Simulation summary

cristobalite-like GeSe₂ [I4̄2d, No. 122], Ge-site Cu / r²SCAN+rVV10 / d_min(Cu–Se), q = +2 2.39 Å / off-center displacement of Cu (charge state +2) 1.87 Å / d_min(Cu–Se), q = -2 2.37 Å / off-center displacement of Cu (charge state -2) 0.02 Å / d_min(Cu–Se), q = -3 2.37 Å / off-center displacement of Cu (charge state -3) 0.03 Å
ordered Mg₀.₅Zn₀.₅Se [P4̄m2, No. 115], Zn-site Cu, an ordered alloy / DD-RSH-CAM (remark: this charge state isn't settled) / d_min(Cu–Se), q = +1 2.40 Å / off-center displacement of Cu (charge state +1) 0.10 Å / d_min(Cu–Se), q = 0 2.44 Å / off-center displacement of Cu (charge state 0) 0.01 Å / d_min(Cu–Se), q = -1 2.47 Å / off-center displacement of Cu (charge state -1) 0.01 Å